First-principles data

Fe3RuAl12 in Amm2 / hybrid DFT (HSE06) / average distance between Ru and its 9 nearest neighbours: 2.506 angstrom